Calculated properties

[transition-state theory on r²SCAN+rVV10 with PBEsol's prefactor] single Ru adatom on Ni(1 ML, pseudomorphic)/Cu(111) (remark: not checked against measurements; the added element's arrangement is assumed): rate per path of hopping in the easiest direction (25 °C) = 4.6e+10 s⁻¹, rate per path of hopping in the easiest direction (100 °C) = 1.1e+11 s⁻¹